- hydroxylated monoclinic HfO2(-111) surface (2.3 terminal OH/nm², 2.3 bridging OH/nm²), surface Hf atom (bonded to 6 O, and to N of the adsorbate; 1.6 Å below the adsorbate-free surface's top heavy atom) beside the adsorbed product of the step O-Ta(NMe2)4* + H2O → O-Ta(NMe2)3(OH)* + HNMe2 (earlier: Ta(NMe2)5 binds at O-H and loses NMe2 as HNMe2), coverage 0.76 per nm²: r2SCAN ΔSCF on r2SCAN+rVV10 geometries (remark: its lab check passed, but had no case like this; the product may have lower forms; less sure for a transition metal in a compound) Hf 4f7/2 core-level shift with respect to the substrate line -0.10 eV, initial-state component of the Hf 4f7/2 binding energy shift with respect to the substrate line -0.07 eV, final-state contribution to the Hf 4f7/2 core-level shift relative to the substrate peak -0.03 eV